First-principles data

compound, functional, remark, binding energy of the free neutral atom to the sheet (positive if bound) [eV]
an adatom of F on free-standing monolayer 2H-WS2, HSE06, not checked against measurements, 0.96
antimony adatom on a free-standing trigonal-prismatic (2H) WSe2 monolayer, r²SCAN+rVV10, not checked against measurements, 0.25
oxygen adatom on a free-standing trigonal-prismatic (2H) MoS2 monolayer, HSE06, not checked against measurements, 3.05